Calculated properties

α-alumina, vacancy on the Al sublattice, spin-polarized, total moment 2 μB at charge state -1 and 1 μB at charge state -2, not the lowest-energy structure but a metastable one at charge state -1 by DD-r²SCAN (remark: such values missed their lab check) -> lattice relaxation energy in charge state -1, starting from the relaxed structure of charge state -2 1.59 eV, S (q = -1, from the q = -2 geometry) 23, accepting-mode phonon energy ħΩ for charge state -1, along the -1/-2 configuration coordinate 62 meV, lattice relaxation energy in charge state -2, starting from the relaxed structure of charge state -1 1.71 eV, S (q = -2, from the q = -1 geometry) 23, accepting-mode phonon energy ħΩ for charge state -2, along the -1/-2 configuration coordinate 68 meV
ordered Hf<sub>0.5</sub>Zr<sub>0.5</sub>O<sub>2</sub> in #7, vacancy on the Zr sublattice, spin-polarized, total moment 0 μB at charge state -2 and 1 μB at charge state -3, not the lowest-energy structure but a metastable one at charge state -3 by HISS (remark: a lower electronic state was found; one charge is never the lowest (negative U); from an extrapolated curve; such values missed their lab check) -> lattice relaxation energy in charge state -3, starting from the relaxed structure of charge state -2 4.94 eV
gallium nitride, interstitial O, spin-polarized, total moment 1 μB at charge state -1 and 0 μB at charge state -2, not the lowest-energy structure but a metastable one at charge state -2 by r2SCAN (remark: one charge is never the lowest (negative U); such values missed their lab check) -> lattice relaxation energy in charge state -1, starting from the relaxed structure of charge state -2 1.03 eV, S (q = -1, from the q = -2 geometry) 28, accepting-mode phonon energy ħΩ for charge state -1, along the -1/-2 configuration coordinate 34 meV, lattice relaxation energy in charge state -2, starting from the relaxed structure of charge state -1 1.26 eV, S (q = -2, from the q = -1 geometry) 32, accepting-mode phonon energy ħΩ for charge state -2, along the -1/-2 configuration coordinate 36 meV
beta-gallium oxide in #12, Ni-for-Ga substitution, gallium site having 6 oxygen neighbours, mean distance 2.00 Å, excess of spin-up over spin-down worth 0 μB at charge +1 and 1 μB at charge 0 by r2SCAN (remark: such values missed their lab check) -> lattice relaxation energy in charge state +1, starting from the relaxed structure of charge state 0 0.82 eV, S (q = +1, from the q = 0 geometry) 16, accepting-mode phonon energy ħΩ for charge state +1, along the +1/0 configuration coordinate 45 meV, lattice relaxation energy in charge state 0, starting from the relaxed structure of charge state +1 0.89 eV, S (q = 0, from the q = +1 geometry) 18, accepting-mode phonon energy ħΩ for charge state 0, along the +1/0 configuration coordinate 42 meV
m-hafnium oxide, interstitial C, spin-polarized, total moment 1 μB at charge state -3 and 0 μB at charge state -4, not the lowest-energy structure but a metastable one at charge state -4 by DD-r²SCAN (remark: one charge is never the lowest (negative U); the same atoms are lower as another defect; such values missed their lab check) -> lattice relaxation energy in charge state -3, starting from the relaxed structure of charge state -4 1.63 eV, S (q = -3, from the q = -4 geometry) 82, accepting-mode phonon energy ħΩ for charge state -3, along the -3/-4 configuration coordinate 17 meV, lattice relaxation energy in charge state -4, starting from the relaxed structure of charge state -3 1.32 eV, S (q = -4, from the q = -3 geometry) 71, accepting-mode phonon energy ħΩ for charge state -4, along the -3/-4 configuration coordinate 15 meV
silicon, complex formed by an Au substitutional and a Te substitutional, spin state with total moment 1 μB for defect charge 0 and 0 μB for defect charge -1 by r2SCAN (remark: such values missed their lab check) -> lattice relaxation energy in charge state 0, starting from the relaxed structure of charge state -1 0.11 eV, S (q = 0, from the q = -1 geometry) 7.1, accepting-mode phonon energy ħΩ for charge state 0, along the 0/-1 configuration coordinate 15 meV, lattice relaxation energy in charge state -1, starting from the relaxed structure of charge state 0 0.12 eV, S (q = -1, from the q = 0 geometry) 8.1, accepting-mode phonon energy ħΩ for charge state -1, along the 0/-1 configuration coordinate 14 meV
germanium, O substitutional, spin state with total moment 1 μB for defect charge -1 and 0 μB for defect charge -2 by HSE06 (remark: it has rearranged away from the named sites; such values missed their lab check) -> lattice relaxation energy in charge state -1, starting from the relaxed structure of charge state -2 0.14 eV, S (q = -1, from the q = -2 geometry) 11, accepting-mode phonon energy ħΩ for charge state -1, along the -1/-2 configuration coordinate 12 meV, lattice relaxation energy in charge state -2, starting from the relaxed structure of charge state -1 0.13 eV, S (q = -2, from the q = -1 geometry) 11, accepting-mode phonon energy ħΩ for charge state -2, along the -1/-2 configuration coordinate 12 meV
alpha-quartz silica, interstitial C, spin state with total moment 0 μB for defect charge 0 and 1 μB for defect charge -1 by DD-r²SCAN (remark: such values missed their lab check) -> lattice relaxation energy in charge state 0, starting from the relaxed structure of charge state -1 2.42 eV, lattice relaxation energy in charge state -1, starting from the relaxed structure of charge state 0 1.73 eV
bixbyite In2O3 in Ia-3, vacancy of O next to interstitial H, net spin 0 μB at charge +3 and 1 μB at charge +2 by DD-r²SCAN (remark: one charge is never the lowest (negative U); the pair isn't bound at some charges; such values missed their lab check) -> lattice relaxation energy in charge state +3, starting from the relaxed structure of charge state +2 0.72 eV, S (q = +3, from the q = +2 geometry) 23, accepting-mode phonon energy ħΩ for charge state +3, along the +3/+2 configuration coordinate 25 meV, accepting-mode phonon energy ħΩ for charge state +2, along the +3/+2 configuration coordinate 20 meV
β-silicon nitride in #176, Hf-for-Si substitution, spin state with total moment 1 μB for defect charge -1 and 0 μB for defect charge -2 by HISS (remark: such values missed their lab check) -> lattice relaxation energy in charge state -1, starting from the relaxed structure of charge state -2 1.73 eV, S (q = -1, from the q = -2 geometry) 34, accepting-mode phonon energy ħΩ for charge state -1, along the -1/-2 configuration coordinate 48 meV, lattice relaxation energy in charge state -2, starting from the relaxed structure of charge state -1 1.33 eV, S (q = -2, from the q = -1 geometry) 23, accepting-mode phonon energy ħΩ for charge state -2, along the -1/-2 configuration coordinate 53 meV
4H-silicon carbide in #186, Mg-for-Si substitution, at a cubic (k) Si lattice site, total spin moment 3 μB in the +1 charge state and 2 μB in the 0 charge state by r2SCAN (remark: such values missed their lab check) -> lattice relaxation energy in charge state +1, starting from the relaxed structure of charge state 0 0.21 eV, S (q = +1, from the q = 0 geometry) 2.9, accepting-mode phonon energy ħΩ for charge state +1, along the +1/0 configuration coordinate 56 meV, lattice relaxation energy in charge state 0, starting from the relaxed structure of charge state +1 0.21 eV, S (q = 0, from the q = +1 geometry) 2.7, accepting-mode phonon energy ħΩ for charge state 0, along the +1/0 configuration coordinate 62 meV
zinc-blende Si<sub>0.5</sub>Ge<sub>0.5</sub>, N-for-Si substitution, atomically ordered alloy, net magnetization 0 μB/cell (q = +1), 1 μB/cell (q = 0) by DD-r²SCAN (remark: such values missed their lab check) -> lattice relaxation energy in charge state +1, starting from the relaxed structure of charge state 0 0.04 eV, S (q = +1, from the q = 0 geometry) 1.5, accepting-mode phonon energy ħΩ for charge state +1, along the +1/0 configuration coordinate 27 meV, lattice relaxation energy in charge state 0, starting from the relaxed structure of charge state +1 0.04 eV, S (q = 0, from the q = +1 geometry) 1.5, accepting-mode phonon energy ħΩ for charge state 0, along the +1/0 configuration coordinate 27 meV
IGZO in #10, Zn-on-Ga antisite, ordered-cation model, N↑ − N↓ equivalent to 1 μB at q = 0 and 0 μB at q = -1 by r2SCAN (remark: from an extrapolated curve; such values missed their lab check) -> lattice relaxation energy in charge state 0, starting from the relaxed structure of charge state -1 0.37 eV, S (q = 0, from the q = -1 geometry) 7.7